When cesium potassium sulfide (CsKS2) (No. 44) is calculated with DFT-r2SCAN, the volume is 38.9 Å³/atom.
We ran r2SCAN+SOC on the Sr-Pt-Ga compound SrPt3Ga2 (No. 191) and found that its volume is 18.3 Å³/atom.
We ran PET-MAD-S 1.6 (machine-learned potential) on the Mg-Rh-Au-Ag compound Mg4RhAu2Ag (No. 166) and found that its volume is 16.6 Å³/atom.
We ran DFT-PBEsol on the Ta-Rh-Cu compound TaRhCu4 (No. 216) and found that its volume is 12.4 Å³/atom.
When strontium titanium oxide (Sr4Ti4O11) (No. 25) is calculated with DFT-r2SCAN, the volume is 12.6 Å³/atom.
We ran DFT-PBEsol on the Nb-Mo-Cr compound Nb4Mo3Cr (No. 123) and found that its volume is 15.9 Å³/atom.
We ran DFT-PBEsol on gallium aluminum nitride (GaAlN2) (No. 33) and found that its volume is 10.9 Å³/atom.
We ran MACE-MPA-0 (machine-learned potential) on Sc2Mn3Ge (P63/mmc) and found that its volume is 14.8 Å³/atom.